Computed values

BiPTl₂ (I4̄2d, No. 122)
functional: MACE-MPA-0 (machine-learned potential)
compression modulus: 35 GPa

AsLiNa₂ (P6₃/mmc, No. 194)
functional: PET-MAD-S 1.6+D3(BJ) (machine-learned potential)
remark: without LO-TO splitting
maximum zone-center phonon frequency (no LO-TO splitting): 340 1/cm

C₂LiLuO₆ (R3̄, No. 148)
functional: rMS-RPBEl
remark: doubtful
harmonic average of the effective mass of holes over crystal directions: 2.348 m0

CdPb₂Se₆Sn₃ (C2/m, No. 12)
functional: DFT-r2SCAN
lattice constant a: 18.59 Å
unit-cell edge length b: 4.289 Å
c-axis lattice parameter: 8.577 Å
density ρ: 6.779 g/cm^3
⟨dNN⟩: 2.868 Å
cell angle beta (conventional cell): 103.6 deg

Cl₂H₄LuS₄Y (Pm, No. 6)
functional: DFT-PBEsol
remark: doubtful
harmonic average of the effective mass of holes over crystal directions: 0.825 m0

AlMg₆Zn (Pm3̄, No. 200)
functional: DFT-PBEsol
E_f: 0.02 eV atom⁻¹

KTlS2 (P-6m2), on the lattice of RbTlS2
functional: DFT-HSE06
calculated smallest valence-to-conduction band gap at the same k-point: 2.415 eV

CdZr₃ (Pm3̄m, No. 221)
functional: MS2
D(E) averaged from about 0.2 eV below to about 0.2 eV above EF: 0.928 states/eV per atom
average Fermi velocity: 2.754 10⁵ m/s

RbMg4P2As (P4/mmm), +2.4% uniaxial strain along [100]
functional: DFT-HSE06
volume per atom: 25.6 Å³ per atom

γ2′-AuCd, on the lattice of ZrAu
functional: vdW-DF3-opt1
D(E) averaged from about 0.2 eV below to about 0.2 eV above EF: 0.306 states/eV per atom
average Fermi velocity: 11.88 10⁵ m/s

CdH₆NaSc (P6̄, No. 174)
functional: BLYP
volume per atom: 10.8 Å³ per atom

Ag₂CsNaTe₂ (P3̄m1, No. 164)
functional: DFT-PBEsol
minimum optical phonon frequency ω_min at the Γ point (imaginary modes negative): 34.36 1/cm

GeO₂ (I4₁/amd, No. 141)
functional: DD-r²SCANH
calculated smallest valence-to-conduction band gap at the same k-point: 6.610 eV
experimental value: GeO2 (rutile, P42/mnm): band gap = 4.68 eV

GeNb₂ (P4/nmm, No. 129)
functional: DFT-r2SCAN
density ρ: 8.317 g/cm^3
⟨dNN⟩: 2.657 Å
lattice constant a: 3.756 Å
c-axis lattice parameter: 7.313 Å
average distance from the Nb site to its first coordination shell: 2.709 Å

Ag₃AuTi₂ (P4mm, No. 99)
functional: DFT-HSE06
remark: doubtful: it includes the strain energy of another functional's geometry
E_f: -0.07 eV atom⁻¹

Cs₅F₂H₃ (C2/m, No. 12), -2.4% biaxial strain in the (001) plane
functional: DFT (LDA)
energy difference ΔE with respect to the unstrained lattice: 3.839 meV/atom
avg. in-plane stress (+ = tension): -1.008 GPa